When ZrSi5N8 [R-3m, rhombohedral] is calculated with HSE06@PBE, the calculated smallest direct gap is 3.063 eV.
We ran DFT (PBE) on B1 SiC and found that its density of states within about 0.2 eV of the Fermi level is 0.150 states/eV per atom, its energy relative to the P63mc (form 1) structure is 743.4 meV/atom and its mean Fermi velocity is 5.212 10⁵ m/s.
When a freestanding sheet of ordered Zr0.5Ti0.5S3 (in-plane strain: +4.5%, biaxial) is calculated with DFT (PBEsol) (remark: doubtful), the ionization potential is 5.86 eV.
We ran DFT (PBEsol) on ordered Hf0.25Zr0.75O2 [Pmm2, orthorhombic] ((100) plane strained biaxially by -1%) and found that its mean electron mass is 0.77 electron masses.
We ran HSE06@PBE on a freestanding sheet of Hf2ZrS3Se3 (+1% uniaxial strain along the shortest lattice vector) and found that its calculated band gap is 1.59 eV.
We ran DFT (PBEsol) on ordered Hf0.5Zr0.5O2 [Pmmn, orthorhombic] ((001) plane strained biaxially by +1%) (remark: without LO-TO splitting) and found that its top optical phonon is 648 cm⁻¹.
When ordered InP0.2As0.8 [R3m, rhombohedral] (+2.25% [11-20]/[1-100] shear strain) is calculated with DFT (PBEsol), the calculated band gap is 0.00 eV.
We ran LAK on Ir3Te5Se [Cm, monoclinic] ((010) plane strained biaxially by -0.8%) and found that its density of states within about 0.2 eV of the Fermi level is 0.184 states/eV per atom, its energy relative to the unstrained cell is 1.838 meV/atom and its mean in-plane stress, positive in tension is -1.489 GPa.
When Na9Ga4 intermetallic [Cmcm, orthorhombic] ((001) plane strained biaxially by -1.5%) is calculated with DFT (r2SCAN), the volume is 25.2 Å³ per atom.
When face-centered cubic Mg is calculated with DFT-LDA, the transverse speed of sound in a polycrystal is 3.147 km/s and the elastic Debye temperature is 375.8 K. In experiments on Mg (P63/mmc), the transverse speed of sound is 3132 m/s (polycrystal, 298 K, as-extruded, textured, shear polarised along extrusion direction, ultrasonic pulse). In experiments on Mg (phase not stated), the Debye temperature is 400 K (limit as T approaches 0 K).
We ran GW (G0W0 from PBE) on the hafnium zirconium titanium oxide HfZr2TiO8 [P2, monoclinic] and found that its calculated band gap is 4.72 eV.
When MnHfO2Br2 [Cmm2, orthorhombic] is calculated with r²SCAN+rVV10, the largest spin moment on one atom is 4.480 μB.
When γ-Si3N4 [Fd-3m, cubic] ((001) plane strained biaxially by +1.2%) is calculated with DFT (PBEsol), the energy relative to the unstrained cell is 4.132 meV/atom and the mean in-plane stress, positive in tension is 6.720 GPa.
We ran DFT-LDA on Mg2ZnO3 [P-3m1] (+3% biaxial strain in the (0001) plane) and found that its volume is 9.5 Å³ per atom.
When the cobalt gold selenide CoAuSe4 [P2_1/c, monoclinic] ((001) plane strained biaxially by -2%) is calculated with DFT (PBE), the lattice constant a is 6.377 Å, the lattice constant b is 5.894 Å, the lattice constant c is 6.154 Å, the density is 8.218 g/cm³, the mean distance to the nearest neighbour is 2.431 Å and the shortest distance from Au to its first shell of neighbours is 2.617 Å.
We ran DFT (r2SCAN) on InAlPSb [Pmm2, orthorhombic] ((001) plane strained biaxially by +2%) and found that its calculated band gap is 0.64 eV.
We ran PBE+D3(BJ) on GaB3P4 [P-43m, cubic] (remark: doubtful: the gap is so narrow that the bands may be inverted) and found that its mean electron mass is 0.23 electron masses.
When Cd5MgS2Se4 [P3m1, trigonal] is calculated with DFT (PBEsol), the density is 5.004 g/cm³, the mean distance to the nearest neighbour is 2.573 Å, the lattice constant a is 4.232 Å, the lattice constant c is 20.67 Å and the mean distance from the Mg site to its 4 nearest neighbours is 2.571 Å.
When cubic Rb2S ((001) plane strained biaxially by -3%) is calculated with GW (G0W0 from LDA), the calculated band gap is 3.58 eV.
We ran WC on AgCuAl4 intermetallic [P4/mmm, tetragonal] (pressurized to 2.5 GPa) and found that its density of states within about 0.2 eV of the Fermi level is 0.279 states/eV per atom.
We ran MACE-MPA-0 (machine-learned potential) on Ga5N2P2As [I-4m2, tetragonal] and found that its volume is 17.4 Å³ per atom.
We ran SevenNet-0 (machine-learned potential) on ordered Mg0.5Zn0.5O [Pmn2_1, orthorhombic] and found that its energy relative to the Pmc21 order is -3.231 meV/atom.
We ran DFT (PBEsol) on the yttrium scandium gallium nitride YScGaN3 [P3m1, trigonal] (-1% uniaxial strain parallel to [11-20]) and found that its lattice constant a is 3.239 Å, its lattice constant c is 7.701 Å, its density is 5.877 g/cm³, its mean distance to the nearest neighbour is 2.222 Å, its shortest distance from Ga to its first shell of neighbours is 2.165 Å and its longest distance from Ga to its first shell of neighbours is 2.278 Å.
When the europium gold boride Eu3Au7B2 [P6_3/mmc, hexagonal] is calculated with PBE+U, the net moment is 1.79 μB per atom.
When HfTaC2 [R-3m] is calculated with PET-OMat-S (machine-learned potential), the volume is 11.8 Å³ per atom.
When SrGe2Si2 [P-3m1] is calculated with DFT (r2SCAN), the bulk modulus is 52 GPa.
We ran HSE06@PBE on In2Al5PAs6 [Cm, monoclinic] (+1.8% [100]/[010] shear strain) and found that its calculated smallest direct gap is 1.916 eV.
We ran HSE06@PBE on orthorhombic NaH2N and found that its calculated smallest direct gap is 3.287 eV.
We ran SevenNet-l3i5 (machine-learned potential) on the strontium zirconium oxide SrZrO3 [Amm2, orthorhombic] and found that its lowest optical phonon at the zone centre (negative if imaginary) is -27.66 cm⁻¹.
When InGaAsSb [Cm, monoclinic] is calculated with r²SCAN+rVV10, the density is 5.583 g/cm³, the mean distance to the nearest neighbour is 2.559 Å, the lattice constant a is 15.99 Å, the lattice constant b is 4.289 Å, the lattice constant c is 7.455 Å and the β of the conventional cell is 117.5 °.
We ran DFT (PBE) on the zirconium titanium tin sulfide Zr2TiSnS8 [C2/m, monoclinic] and found that its calculated band gap is 0.00 eV.
When TaNbC2 [Cm] (-4.5% uniaxial strain along [100], other dimensions held) is calculated with PET-MAD-S 1.6 (machine-learned potential), the energy relative to the unstrained cell is 27.63 meV/atom and the uniaxial stress, positive in tension is -18.81 GPa.